Computed values

When a sheet of ZrSnS2Se2 (+1% uniaxial strain along a shortest lattice vector) is calculated with LAK (remark: doubtful), the conduction band minimum below the vacuum level is 6.16 eV.
We ran DFT (LDA) on Ac2ZnSn in Fm-3m, cubic and found that its atomic volume is 30.0 Å^3/atom.
We ran DFT-PBEsol on Ag2ClF in P4/mmm, tetragonal and found that its second-order elastic constant C11 is 67.14 GPa, its second-order elastic constant C12 is 62.74 GPa, its second-order elastic constant C13 is 49.21 GPa, its second-order elastic constant C33 is 119.3 GPa and its second-order elastic constant C44 is -0.35 GPa.
We ran DFT-PBEsol on ZnC2Se2 in Pc, monoclinic (-2.4% biaxial strain in the (010) plane) (remark: doubtful: the gap is so narrow that the bands may be crossed or inverted) and found that its calculated minimum direct band gap is 0.115 eV.
We ran PET-MAD-S 1.6 (machine-learned potential) on B3AlP3Sb in Amm2 and found that its atomic volume is 15.2 Å^3/atom.
We ran rev-vdW-DF2 on AuO2F6 in P-1, triclinic (at 2 GPa) and found that its density of states within about 0.2 eV of the Fermi energy is 0.931 states/eV per atom.
When ordered Hf0.5Ti0.5MoC2 in C2/m, monoclinic (-1% uniaxial strain along [010]) is calculated with DFT-PBE, the density of states within about 0.2 eV of the Fermi energy is 0.315 states/eV per atom, the elastic strain energy is 1.535 meV/atom and the longitudinal stress in uniaxial tension (+) or compression (−) is -4.781 GPa.
We ran DFT-PBEsol on gallium monophosphide (GaP) in R-3m, rhombohedral and found that its harmonic average of the effective mass of holes over crystal directions is 0.218 m_e. As measured, GaP (F-43m) has a hole mass of 0.67 m_e (300 K).